At the r²SCAN+rVV10 level, the ZrSi2(021)/Ba2PCl(0001) interface shows a shortest nearest-neighbor distance across the interface of 2.27 Å and an interfacial dipole shift of 1.02 eV.

At the r²SCAN+rVV10 level, the ScGe2(021)/MgI2(01-11) interface shows a shortest nearest-neighbor distance across the interface of 2.75 Å and an interfacial dipole shift of -0.18 eV.

According to r²SCAN+rVV10, Fm-3m ErSb(100) on P21/c Ag2SiS3(001) has a shortest nearest-neighbor distance across the interface of 2.69 Å and an interfacial dipole shift of -0.30 eV.

According to r²SCAN+rVV10, the MgAu(110)/CdTe(110) interface has a shortest nearest-neighbor distance across the interface of 2.77 Å and an interfacial dipole shift of -0.26 eV.

According to r²SCAN+rVV10, 6H SiC(10-10) on Pnma CaSc2O4(101) has a shortest nearest-neighbor distance across the interface of 1.65 Å.

At the r²SCAN+rVV10 level, Pm-3m SmRh(110) on I41/amd SrCu2O2(100) shows a shortest nearest-neighbor distance across the interface of 2.30 Å and an interfacial dipole shift of 0.60 eV.

According to r²SCAN+rVV10, P63/mmc Ti(10-10) on Fm-3m GeTe(100) has a shortest nearest-neighbor distance across the interface of 2.46 Å and an interfacial dipole shift of -0.50 eV.

At the r²SCAN+rVV10 level, the Sb2Te(0001)/RbSmS2(0001) interface shows a shortest nearest-neighbor distance across the interface of 3.79 Å and an interfacial dipole shift of 1.97 eV.

At the r²SCAN+rVV10 level, the Pr(0001)/CaO(100) interface shows a shortest nearest-neighbor distance across the interface of 2.57 Å and an interfacial dipole shift of 2.35 eV.

At the r²SCAN+rVV10 level, the HgIn(01-12)/cubic BN(100) interface shows a shortest nearest-neighbor distance across the interface of 2.24 Å and an interfacial dipole shift of -0.45 eV.

At the r²SCAN+rVV10 level, the Pd2B(110)/V2O5(001) interface shows a shortest nearest-neighbor distance across the interface of 2.17 Å and an interfacial dipole shift of -2.90 eV.

At the r²SCAN+rVV10 level, the NiBr2(0001)/FeSi(100) interface shows a shortest nearest-neighbor distance across the interface of 2.59 Å.

At the r²SCAN+rVV10 level, the Ni(111)/InGaN2(010) [wurtzite (10-10)] interface shows a shortest nearest-neighbor distance across the interface of 1.96 Å and an interfacial dipole shift of 0.63 eV.

At the r²SCAN+rVV10 level, the VIr3(110)/SnO2(100) interface shows a shortest nearest-neighbor distance across the interface of 1.74 Å and an interfacial dipole shift of -1.90 eV.

According to r²SCAN+rVV10, the ScSb(100)/RuSb2(101) interface has a shortest nearest-neighbor distance across the interface of 2.84 Å and an interfacial dipole shift of -0.22 eV.

At the r²SCAN+rVV10 level, the NiAl(110)/NiFe2O4(100) [spinel (110)] interface shows a shortest nearest-neighbor distance across the interface of 1.77 Å and an interfacial dipole shift of -0.40 eV.

According to r²SCAN+rVV10, the Ta(100)/Cu2ZnGeS4(001) interface has a shortest nearest-neighbor distance across the interface of 2.41 Å and an interfacial dipole shift of -0.97 eV.

According to r²SCAN+rVV10, P4132 Nb3Al2C(110) on Fm-3m HfO2(110) has a shortest nearest-neighbor distance across the interface of 1.81 Å and an interfacial dipole shift of 1.90 eV.

At the r²SCAN+rVV10 level, the Pt2Si(112)/CuGaSe2(110) interface shows a shortest nearest-neighbor distance across the interface of 2.41 Å and an interfacial dipole shift of 0.69 eV.

According to r²SCAN+rVV10, the CuAl2(110)/GaF3(0001) interface has a shortest nearest-neighbor distance across the interface of 1.82 Å and an interfacial dipole shift of -2.94 eV.

According to r²SCAN+rVV10, the cubic TaN(100)/cubic ZrO2(111) interface has a shortest nearest-neighbor distance across the interface of 2.07 Å and an interfacial dipole shift of -0.03 eV.

According to r²SCAN+rVV10, the HfH2(101)/In2Ge2O7(111) interface has a shortest nearest-neighbor distance across the interface of 1.89 Å and an interfacial dipole shift of -0.90 eV.

At the r²SCAN+rVV10 level, the Ti3SiC2(0001)/InGaN2(100) [wurtzite (11-20)] interface shows a shortest nearest-neighbor distance across the interface of 1.95 Å and an interfacial dipole shift of 1.08 eV.

According to r²SCAN+rVV10, the Pd3Te2(010)/NaTmS2(10-14) interface has a shortest nearest-neighbor distance across the interface of 2.43 Å and an interfacial dipole shift of 0.74 eV.

At the r²SCAN+rVV10 level, the Sn(101)/InPS4(100) interface shows a shortest nearest-neighbor distance across the interface of 2.57 Å and an interfacial dipole shift of -1.13 eV.

At the r²SCAN+rVV10 level, the Hf3Al3C5(0001)/RbMnF3(111) interface shows a shortest nearest-neighbor distance across the interface of 1.69 Å and an interfacial dipole shift of -2.00 eV.

According to r²SCAN+rVV10, the LaH2(111)/KTbS2(0001) interface has a shortest nearest-neighbor distance across the interface of 2.79 Å and an interfacial dipole shift of 1.68 eV.

At the r²SCAN+rVV10 level, the WSi2(001)/In2O3(100) interface shows a shortest nearest-neighbor distance across the interface of 1.60 Å.

At the r²SCAN+rVV10 level, the MoP(10-10)/AlAs(110) interface shows a shortest nearest-neighbor distance across the interface of 2.34 Å and an interfacial dipole shift of 0.90 eV.

According to r²SCAN+rVV10, the TiSi2(001) (Fddd)/Rb2PbCl6(111) interface has a shortest nearest-neighbor distance across the interface of 2.27 Å and an interfacial dipole shift of -1.43 eV.

According to r²SCAN+rVV10, P-3m1 La2O3(0001) on Fd-3m Si(111) has a shortest nearest-neighbor distance across the interface of 1.69 Å.

At the r²SCAN+rVV10 level, the LiPb(11-20)/rhombohedral GeTe(11-20) interface shows a shortest nearest-neighbor distance across the interface of 2.67 Å and an interfacial dipole shift of -0.65 eV.